DFT results

the gas-phase ion-pair formation e⁻ + TeH(NEtMe) → TeH⁻ + NEtMe⁺ (rearranged) + e⁻
functional: r2SCAN-D4//ωB97X-D3(BJ)
remark: not checked against measurements
thermochemical threshold energy at 0 K: 4.80 eV

gas-phase dissociative ionization e⁻ + GaH2(OMe) → GaH(OMe) + H⁺ + 2 e⁻
functional: ωB97M-V//ωB97X-D3(BJ)
remark: not checked against measurements
thermochemical threshold energy at 0 K: 16.81 eV

CoI(CO)2⁻ + CO⁺ ion-pair channel of gas-phase CoI(CO)3 under electron impact
functional: r2SCAN-D4//ωB97X-D3(BJ)
remark: not checked against measurements; a ground state's spin is unsure
thermochemical threshold energy at 0 K: 12.83 eV

gas-phase dissociative ionization e⁻ + WO(NMe2)2 → W(NMe2)2 + O⁺ + 2 e⁻
functional: r2SCAN-D4//ωB97X-D3(BJ)
remark: not checked against measurements; a ground state's spin is unsure
thermochemical threshold energy at 0 K: 21.97 eV

gas-phase electron-impact dissociative ionization GeH2Br2 + e⁻ → Br⁺ + GeH2Br + 2e⁻
functional: PBE0-D3(BJ)//ωB97X-D3(BJ)
remark: not checked against measurements
thermochemical threshold energy at 0 K: 15.17 eV

gas-phase EI fragmentation RuH(CO)2 + e⁻ → [Ru(CO)2]⁺ + H + 2e⁻
functional: B2GP-PLYP-D3(BJ)//ωB97X-D3(BJ)
remark: not checked against measurements
thermochemical threshold energy at 0 K: 10.17 eV

dissociative electron capture by Zr(OH)4 in the gas phase giving Zr(OH)3 + OH⁻
functional: r2SCAN-D4//ωB97X-D3(BJ)
remark: not checked against measurements
thermochemical threshold energy at 0 K: 3.63 eV

gas-phase dissociative electron attachment e⁻ + Zr(MeCp)2(OMe) → Zr(MeCp)2 + OCH3⁻
functional: B2GP-PLYP-D3(BJ)//ωB97X-D3(BJ)
remark: not checked against measurements
thermochemical threshold energy at 0 K: 3.43 eV

dissociative electron attachment to gas-phase ZrOF2 yielding O⁻ and ZrF2
functional: CCSD(T)//ωB97X-D3(BJ)
remark: not checked against measurements; a ground state's spin is unsure
thermochemical threshold energy at 0 K: 6.21 eV

the gas-phase dissociative ionization e⁻ + acnac → CH3NCCHC(O)CH3⁺ + CH3 + 2 e⁻, parent molecule: the neutral radical of the 4-methylamino-3-penten-2-onato ligand
functional: CCSD(T)//ωB97X-D3(BJ)
remark: not checked against measurements
thermochemical threshold energy at 0 K: 9.68 eV

gas-phase dissociative ionization e⁻ + TiCp(NH2)3 → Ti(NH2)3 + Cp⁺ + 2 e⁻
functional: r2SCAN-D4//ωB97X-D3(BJ)
remark: not checked against measurements
thermochemical threshold energy at 0 K: 11.52 eV

dipolar dissociation (DD) channel e⁻ + SiH4 → H⁻ + [SiH3]⁺ + e⁻ (gas phase)
functional: ωB97M-V//ωB97X-D3(BJ)
remark: not checked against measurements
thermochemical threshold energy at 0 K: 11.13 eV